Computed values

Task: estimate the DFT (PBE) result for elpasolite ScNaRb2F6.
Answer: computed band-gap energy 6.91 eV

Q: What does an optimally tuned hybrid (PBE-based) give for tetragonal Ag2RbPS4 (I-42m)?
A: The tuned fraction of short-range exact exchange is 30.1 % and the Wannier spread Ω of the orbital used for tuning is 3.12 Å².

Task: estimate the r²SCANh result for tetragonal ZnSiN2 (I-42d).
Answer: computed band-gap energy 4.55 eV

Task: estimate the HSE06 hybrid DFT result for KCaSb (P4/nmm).
Answer: computed band-gap energy 2.17 eV

Q: What does DFT (PBE) give for GdSF (P4/nmm)?
A: The mass density is 6.75 g/cm³, the energy above the convex hull of competing phases is -19 meV per atom and the atomisation energy per atom is 5.62 eV/atom.
In experiments on it, the density is 6.85 g/cm³ (tetragonal PbFCl type, X-ray density).

Q: What does r²SCAN+U give for rhombohedral TiCoF6 (R-3)?
A: The V/N is 13.1 A^3/atom.

Q: What does r2SCAN meta-GGA give for YIr2In7 (I4/mmm)?
A: The heat of formation is -0.41 eV/atom.

Task: estimate the r²SCAN+U result for trigonal MnF3 (P312).
Answer: mass density 3.90 g/cm³ and energy above the convex hull of competing phases 34 meV per atom
When MnF3 (triclinic, distorted rhombohedral, P-1) is measured, the density is 3.66 g/cm³ (powder, X-ray diffraction).